With r²SCAN+rVV10, we obtain for interstitial Mo (Mo_i) in GaAlSb2 [P-4m2, No. 115] (ordered alloy) a shortest Mo–Ga bond length, q = +2 of 2.68 Å, a shortest Mo–Ga bond length, q = +1 of 2.66 Å and a shortest Mo–Ga bond length, q = 0 of 2.62 Å.